DFT results

Q: What does r²SCAN+rVV10 give for tricarbonyl(1,3-cyclohexadiene)ruthenium adsorbed on Si(100)-(2×1), with one H on each dimer atom (adsorbed as the whole molecule, 0.85 per square nanometre)?
A: The shortest nonbonded Ru···H distance between adsorbate Ru and surface H is 3.26 Å.

Task: estimate the r²SCAN+rVV10 result for (benzene)(1,3-cyclohexadiene)ruthenium adsorbed on amorphous Si3N4 with 4.3 NH2 and 4.3 NH per nm² (adsorbed as the whole molecule, 0.86 per square nanometre) (remark: one small patch, and a learned potential made the glass; the surface is metastable, as it has a lower form).
Answer: shortest nonbonded Ru···H distance between adsorbate Ru and surface H 2.98 Å and largest change in d(Ru–C) from the free to the adsorbed molecule 0.032 Å